{"formula": "Rb2Ni(H2P2O7)2·2H2O", "sg": "P-1", "xc": "r2SCAN+U shifted to the HSE06 gap", "E_onset (direct absorption, α = 1/μm) [eV]": 6.79, "calculated offset of the absorption onset above the band gap [eV]": 0.53, "E_onset (direct absorption, α = 10/μm) [eV]": 7.62, "α_direct at λ = 589 nm [per μm]": 0.00, "limiting efficiency of a 0.5-micrometre-thick solar cell based on the direct absorption spectrum [%]": 0.0}
{"formula": "Na2Mg2RuH8", "sg": "Pbam", "xc": "r2SCAN shifted to the HSE06 gap", "E_onset (direct absorption, α = 1/μm) [eV]": 4.81, "calculated offset of the absorption onset above the band gap [eV]": 0.60, "E_onset (direct absorption, α = 10/μm) [eV]": 5.61, "α_direct at λ = 589 nm [per μm]": 0.00, "limiting efficiency of a 0.5-micrometre-thick solar cell based on the direct absorption spectrum [%]": 0.0}
{"formula": "SrInPuCl6", "sg": "P-31c", "xc": "r2SCAN+rVV10 shifted to the HSE06 gap", "E_onset (direct absorption, α = 1/μm) [eV]": 3.56, "calculated offset of the absorption onset above the band gap [eV]": 0.31, "E_onset (direct absorption, α = 10/μm) [eV]": 5.74, "α_direct at λ = 589 nm [per μm]": 0.00, "limiting efficiency of a 0.5-micrometre-thick solar cell based on the direct absorption spectrum [%]": 0.6}
{"formula": "monoclinic InBiCl4", "sg": "C2/c", "xc": "r2SCAN+rVV10 shifted to the HSE06 gap", "E_onset (direct absorption, α = 1/μm) [eV]": 3.20, "calculated offset of the absorption onset above the band gap [eV]": 0.19, "E_onset (direct absorption, α = 10/μm) [eV]": 4.01, "α_direct at λ = 589 nm [per μm]": 0.00, "limiting efficiency of a 0.5-micrometre-thick solar cell based on the direct absorption spectrum [%]": 2.5}
{"formula": "rhombohedral NiCaF6", "sg": "R-3", "xc": "r2SCAN+U shifted to the HSE06 gap", "E_onset (direct absorption, α = 1/μm) [eV]": 4.53, "calculated offset of the absorption onset above the band gap [eV]": 0.12, "E_onset (direct absorption, α = 10/μm) [eV]": 4.74, "α_direct at λ = 589 nm [per μm]": 0.00, "limiting efficiency of a 0.5-micrometre-thick solar cell based on the direct absorption spectrum [%]": 0.0}
{"formula": "CsTiO(AsO4)", "sg": "Pna21", "xc": "r2SCAN shifted to the HSE06 gap", "E_onset (direct absorption, α = 1/μm) [eV]": 4.74, "calculated offset of the absorption onset above the band gap [eV]": 0.00, "E_onset (direct absorption, α = 10/μm) [eV]": 4.79, "α_direct at λ = 589 nm [per μm]": 0.00, "limiting efficiency of a 0.5-micrometre-thick solar cell based on the direct absorption spectrum [%]": 0.0}
{"formula": "orthorhombic C8H10Li4O13", "sg": "C2221", "xc": "r2SCAN+rVV10 shifted to the HSE06 gap", "E_onset (direct absorption, α = 1/μm) [eV]": 6.44, "calculated offset of the absorption onset above the band gap [eV]": 0.14, "E_onset (direct absorption, α = 10/μm) [eV]": 6.91, "α_direct at λ = 589 nm [per μm]": 0.00, "limiting efficiency of a 0.5-micrometre-thick solar cell based on the direct absorption spectrum [%]": 0.0}
{"formula": "monoclinic RbLiSO4 (lithium rubidium sulfate)", "sg": "P21/c", "xc": "r2SCAN shifted to the HSE06 gap", "E_onset (direct absorption, α = 1/μm) [eV]": 8.49, "calculated offset of the absorption onset above the band gap [eV]": 1.28, "E_onset (direct absorption, α = 10/μm) [eV]": 9.25, "α_direct at λ = 589 nm [per μm]": 0.00, "limiting efficiency of a 0.5-micrometre-thick solar cell based on the direct absorption spectrum [%]": 0.0}
{"formula": "Al2WO6", "sg": "P-31m", "xc": "r2SCAN shifted to the HSE06 gap", "E_onset (direct absorption, α = 1/μm) [eV]": 4.27, "calculated offset of the absorption onset above the band gap [eV]": 0.47, "E_onset (direct absorption, α = 10/μm) [eV]": 4.41, "α_direct at λ = 589 nm [per μm]": 0.00, "limiting efficiency of a 0.5-micrometre-thick solar cell based on the direct absorption spectrum [%]": 0.0}
{"formula": "Ba(H2S)(SH)2", "sg": "Pmc21", "xc": "r2SCAN+rVV10 shifted to the HSE06 gap", "E_onset (direct absorption, α = 1/μm) [eV]": 4.96, "calculated offset of the absorption onset above the band gap [eV]": 0.10, "E_onset (direct absorption, α = 10/μm) [eV]": 5.34, "α_direct at λ = 589 nm [per μm]": 0.00, "limiting efficiency of a 0.5-micrometre-thick solar cell based on the direct absorption spectrum [%]": 0.0}
{"formula": "tetragonal C9H20Br5N", "sg": "I-4", "xc": "r2SCAN+rVV10 shifted to the HSE06 gap", "E_onset (direct absorption, α = 1/μm) [eV]": 4.06, "calculated offset of the absorption onset above the band gap [eV]": 0.38, "E_onset (direct absorption, α = 10/μm) [eV]": 4.07, "α_direct at λ = 589 nm [per μm]": 0.00, "limiting efficiency of a 0.5-micrometre-thick solar cell based on the direct absorption spectrum [%]": 0.0}
{"formula": "MgInGaS4", "sg": "I-4", "xc": "r2SCAN shifted to the HSE06 gap", "E_onset (direct absorption, α = 1/μm) [eV]": 3.36, "calculated offset of the absorption onset above the band gap [eV]": 0.03, "E_onset (direct absorption, α = 10/μm) [eV]": 4.06, "α_direct at λ = 589 nm [per μm]": 0.00, "limiting efficiency of a 0.5-micrometre-thick solar cell based on the direct absorption spectrum [%]": 1.9}
{"formula": "C2H6ClN5", "sg": "P212121", "xc": "r2SCAN+rVV10 shifted to the HSE06 gap", "E_onset (direct absorption, α = 1/μm) [eV]": 5.14, "calculated offset of the absorption onset above the band gap [eV]": 0.09, "E_onset (direct absorption, α = 10/μm) [eV]": 5.16, "α_direct at λ = 589 nm [per μm]": 0.00, "limiting efficiency of a 0.5-micrometre-thick solar cell based on the direct absorption spectrum [%]": 0.0}
{"formula": "triclinic C14H12N2O3", "sg": "P-1", "xc": "r2SCAN+rVV10 shifted to the HSE06 gap", "E_onset (direct absorption, α = 1/μm) [eV]": 3.71, "calculated offset of the absorption onset above the band gap [eV]": 0.01, "E_onset (direct absorption, α = 10/μm) [eV]": 3.85, "α_direct at λ = 589 nm [per μm]": 0.00, "limiting efficiency of a 0.5-micrometre-thick solar cell based on the direct absorption spectrum [%]": 0.5}
{"formula": "monoclinic C6H14O5", "sg": "P21", "xc": "r2SCAN+rVV10 shifted to the HSE06 gap", "E_onset (direct absorption, α = 1/μm) [eV]": 7.58, "calculated offset of the absorption onset above the band gap [eV]": 0.41, "E_onset (direct absorption, α = 10/μm) [eV]": 8.45, "α_direct at λ = 589 nm [per μm]": 0.00, "limiting efficiency of a 0.5-micrometre-thick solar cell based on the direct absorption spectrum [%]": 0.0}
{"formula": "triclinic Yb2CoS2O14Te2", "sg": "P-1", "xc": "r2SCAN+U shifted to the HSE06 gap", "E_onset (direct absorption, α = 1/μm) [eV]": 3.67, "calculated offset of the absorption onset above the band gap [eV]": 0.40, "E_onset (direct absorption, α = 10/μm) [eV]": 3.69, "α_direct at λ = 589 nm [per μm]": 0.00, "limiting efficiency of a 0.5-micrometre-thick solar cell based on the direct absorption spectrum [%]": 0.6}
{"formula": "rhombohedral Sn5O25P6", "sg": "R-3", "xc": "r2SCAN shifted to the HSE06 gap", "E_onset (direct absorption, α = 1/μm) [eV]": 5.16, "calculated offset of the absorption onset above the band gap [eV]": 0.45, "E_onset (direct absorption, α = 10/μm) [eV]": 5.54, "α_direct at λ = 589 nm [per μm]": 0.00, "limiting efficiency of a 0.5-micrometre-thick solar cell based on the direct absorption spectrum [%]": 0.0}
{"formula": "orthorhombic WSr3N4", "sg": "Pmn21", "xc": "r2SCAN shifted to the HSE06 gap", "E_onset (direct absorption, α = 1/μm) [eV]": 3.49, "calculated offset of the absorption onset above the band gap [eV]": 0.36, "E_onset (direct absorption, α = 10/μm) [eV]": 3.86, "α_direct at λ = 589 nm [per μm]": 0.00, "limiting efficiency of a 0.5-micrometre-thick solar cell based on the direct absorption spectrum [%]": 1.4}
{"formula": "RbGeF5", "sg": "P4/mmm", "xc": "r2SCAN shifted to the HSE06 gap", "E_onset (direct absorption, α = 1/μm) [eV]": 8.46, "calculated offset of the absorption onset above the band gap [eV]": 0.77, "E_onset (direct absorption, α = 10/μm) [eV]": 9.03, "α_direct at λ = 589 nm [per μm]": 0.00, "limiting efficiency of a 0.5-micrometre-thick solar cell based on the direct absorption spectrum [%]": 0.0}
{"formula": "monoclinic PaGaMnO5", "sg": "C2/c", "xc": "r2SCAN+U shifted to the HSE06 gap", "E_onset (direct absorption, α = 1/μm) [eV]": 3.66, "calculated offset of the absorption onset above the band gap [eV]": 0.09, "E_onset (direct absorption, α = 10/μm) [eV]": 3.81, "α_direct at λ = 589 nm [per μm]": 0.00, "limiting efficiency of a 0.5-micrometre-thick solar cell based on the direct absorption spectrum [%]": 0.7}
{"formula": "orthorhombic LiNaCsH3", "sg": "Cmcm", "xc": "r2SCAN shifted to the HSE06 gap", "E_onset (direct absorption, α = 1/μm) [eV]": 4.57, "calculated offset of the absorption onset above the band gap [eV]": 0.71, "E_onset (direct absorption, α = 10/μm) [eV]": 4.85, "α_direct at λ = 589 nm [per μm]": 0.00, "limiting efficiency of a 0.5-micrometre-thick solar cell based on the direct absorption spectrum [%]": 0.0}
{"formula": "monoclinic C12H20O5", "sg": "C2", "xc": "r2SCAN+rVV10 shifted to the HSE06 gap", "E_onset (direct absorption, α = 1/μm) [eV]": 5.86, "calculated offset of the absorption onset above the band gap [eV]": 0.04, "E_onset (direct absorption, α = 10/μm) [eV]": 6.12, "α_direct at λ = 589 nm [per μm]": 0.00, "limiting efficiency of a 0.5-micrometre-thick solar cell based on the direct absorption spectrum [%]": 0.0}
{"formula": "monoclinic C4H14CdCl2N2O5S", "sg": "P21", "xc": "r2SCAN+rVV10 shifted to the HSE06 gap", "E_onset (direct absorption, α = 1/μm) [eV]": 6.41, "calculated offset of the absorption onset above the band gap [eV]": 0.49, "E_onset (direct absorption, α = 10/μm) [eV]": 6.91, "α_direct at λ = 589 nm [per μm]": 0.00, "limiting efficiency of a 0.5-micrometre-thick solar cell based on the direct absorption spectrum [%]": 0.0}
{"formula": "monoclinic BiNd2Rb3Se6", "sg": "C2/m", "xc": "r2SCAN+rVV10 shifted to the HSE06 gap", "remark": "4f levels left out", "E_onset (direct absorption, α = 1/μm) [eV]": 3.38, "calculated offset of the absorption onset above the band gap [eV]": 0.27, "E_onset (direct absorption, α = 10/μm) [eV]": 3.48, "α_direct at λ = 589 nm [per μm]": 0.00, "limiting efficiency of a 0.5-micrometre-thick solar cell based on the direct absorption spectrum [%]": 1.6}
{"formula": "trigonal Al2K2As2O7", "sg": "P-3m1", "xc": "r2SCAN shifted to the HSE06 gap", "E_onset (direct absorption, α = 1/μm) [eV]": 5.73, "calculated offset of the absorption onset above the band gap [eV]": 0.07, "E_onset (direct absorption, α = 10/μm) [eV]": 5.84, "α_direct at λ = 589 nm [per μm]": 0.00, "limiting efficiency of a 0.5-micrometre-thick solar cell based on the direct absorption spectrum [%]": 0.0}
{"formula": "tetragonal Zn2HgSrF8", "sg": "I-4", "xc": "r2SCAN shifted to the HSE06 gap", "E_onset (direct absorption, α = 1/μm) [eV]": 5.49, "calculated offset of the absorption onset above the band gap [eV]": 0.33, "E_onset (direct absorption, α = 10/μm) [eV]": 6.08, "α_direct at λ = 589 nm [per μm]": 0.00, "limiting efficiency of a 0.5-micrometre-thick solar cell based on the direct absorption spectrum [%]": 0.0}
{"formula": "monoclinic PtFe2Cl8", "sg": "C2/m", "xc": "r2SCAN+U+rVV10 shifted to the HSE06 gap", "E_onset (direct absorption, α = 1/μm) [eV]": 2.98, "calculated offset of the absorption onset above the band gap [eV]": 0.04, "E_onset (direct absorption, α = 10/μm) [eV]": 3.16, "α_direct at λ = 589 nm [per μm]": 0.00, "limiting efficiency of a 0.5-micrometre-thick solar cell based on the direct absorption spectrum [%]": 4.8}
{"formula": "monoclinic MnRe2O8 (manganese(II) perrhenate)", "sg": "C2/m", "xc": "r2SCAN+U+rVV10 shifted to the HSE06 gap", "E_onset (direct absorption, α = 1/μm) [eV]": 3.86, "calculated offset of the absorption onset above the band gap [eV]": 0.15, "E_onset (direct absorption, α = 10/μm) [eV]": 4.07, "α_direct at λ = 589 nm [per μm]": 0.00, "limiting efficiency of a 0.5-micrometre-thick solar cell based on the direct absorption spectrum [%]": 0.2}
{"formula": "C8H6FNO", "sg": "P21", "xc": "r2SCAN+rVV10 shifted to the HSE06 gap", "E_onset (direct absorption, α = 1/μm) [eV]": 4.34, "calculated offset of the absorption onset above the band gap [eV]": 0.29, "E_onset (direct absorption, α = 10/μm) [eV]": 4.58, "α_direct at λ = 589 nm [per μm]": 0.00, "limiting efficiency of a 0.5-micrometre-thick solar cell based on the direct absorption spectrum [%]": 0.0}
{"formula": "BiFeO3", "sg": "Pm", "xc": "r2SCAN+U shifted to the HSE06 gap", "E_onset (direct absorption, α = 1/μm) [eV]": 3.66, "calculated offset of the absorption onset above the band gap [eV]": 0.57, "E_onset (direct absorption, α = 10/μm) [eV]": 3.93, "α_direct at λ = 589 nm [per μm]": 0.00, "limiting efficiency of a 0.5-micrometre-thick solar cell based on the direct absorption spectrum [%]": 0.6}
{"formula": "Fr2KAt3", "sg": "P-3m1", "xc": "r2SCAN+rVV10 shifted to the HSE06 gap", "E_onset (direct absorption, α = 1/μm) [eV]": 3.79, "calculated offset of the absorption onset above the band gap [eV]": 0.04, "E_onset (direct absorption, α = 10/μm) [eV]": 4.71, "α_direct at λ = 589 nm [per μm]": 0.00, "limiting efficiency of a 0.5-micrometre-thick solar cell based on the direct absorption spectrum [%]": 0.3}
{"formula": "triclinic Hf2ON2", "sg": "P1", "xc": "r2SCAN shifted to the HSE06 gap", "E_onset (direct absorption, α = 1/μm) [eV]": 3.74, "calculated offset of the absorption onset above the band gap [eV]": 0.56, "E_onset (direct absorption, α = 10/μm) [eV]": 4.25, "α_direct at λ = 589 nm [per μm]": 0.00, "limiting efficiency of a 0.5-micrometre-thick solar cell based on the direct absorption spectrum [%]": 0.9}